* layered hexagonal (held flat) AlN with In on 16.7% of the cation sites, clamped to the wurtzite phase's (0001) plane at 0% biaxial strain, one quasi-random Al40In8N48 cell: DFT-PBEsol (remark: not checked against measurements) lattice parameter a 3.179 Å, c lattice parameter 4.658 Å